{"formula": "Ga-doped tetragonal (P42/nmc) ZrO2 with Ga on 6.25% of cation sites and compensating vacancies on 1.56% of O sites", "case": "lattice-matched to the polar phase's (111) plane under 0% biaxial strain, own minimum-energy orientation, cation disorder from a single Zr30Ga2O63 SQS", "xc": "r²SCAN+rVV10", "mean Bader net atomic charge on gallium [e]": 1.99}
{"formula": "(Zn, Ti) co-doped layered hexagonal GaN with 8.33% Zn and 8.33% Ti on the cation sites, layers held flat", "case": "on a wurtzite-phase (0001) template at -2% epitaxial strain, single quasirandom Ga40Zn4Ti4N48 supercell", "xc": "r²SCAN+rVV10", "mean Bader net atomic charge on gallium [e]": 1.69, "mean Bader net atomic charge on zinc [e]": 1.10, "mean Bader net atomic charge on titanium [e]": 2.06, "mean Bader net atomic charge on nitrogen [e]": -1.67}
{"formula": "wurtzite GaN with Mg on 8.33% of the cation sites and Si on 8.33% of the cation sites", "case": "(0001) film at 0% biaxial strain, one quasi-random Ga40Mg4Si4N48 cell", "xc": "r²SCAN+rVV10", "mean Bader net atomic charge on gallium [e]": 1.67}
{"formula": "Mg+Sn co-substituted GaN in the zinc blende structure (cation site fractions: Mg 12.5%, Sn 12.5%)", "case": "cell and ions relaxed to zero stress, single Ga36Mg6Sn6N48 SQS cell", "xc": "r²SCAN+rVV10", "mean Bader net atomic charge on gallium [e]": 1.64, "mean Bader net atomic charge on tin [e]": 2.00, "mean Bader net atomic charge on magnesium [e]": 1.69, "mean Bader net atomic charge on nitrogen [e]": -1.69}
{"formula": "rock salt-type GaN:Be,Ti (8.33% Be, 8.33% Ti, relative to all cations)", "case": "cell and ions relaxed to zero stress, single Ga40Be4Ti4N48 SQS cell", "xc": "r²SCAN+rVV10", "mean Bader net atomic charge on gallium [e]": 1.76, "mean Bader net atomic charge on titanium [e]": 2.10, "mean Bader net atomic charge on beryllium [e]": 1.74, "mean Bader net atomic charge on nitrogen [e]": -1.78}
{"formula": "(Ca, Si) co-doped layered hexagonal GaN with 8.33% Ca and 8.33% Si on the cation sites, layers held flat", "case": "on a wurtzite-phase (0001) template at -2% epitaxial strain, single quasirandom Ga40Ca4Si4N48 supercell", "xc": "r²SCAN+rVV10", "mean Bader net atomic charge on gallium [e]": 1.64, "mean Bader net atomic charge on calcium [e]": 1.43, "mean Bader net atomic charge on silicon [e]": 3.13, "mean Bader net atomic charge on nitrogen [e]": -1.75}
{"formula": "rock salt-type GaN:Be,Zr (25% Be, 25% Zr, relative to all cations)", "case": "cell and ions relaxed to zero stress, single Ga24Be12Zr12N48 SQS cell", "xc": "r²SCAN+rVV10", "mean Bader net atomic charge on gallium [e]": 1.69, "mean Bader net atomic charge on zirconium [e]": 2.38, "mean Bader net atomic charge on beryllium [e]": 1.73, "mean Bader net atomic charge on nitrogen [e]": -1.87}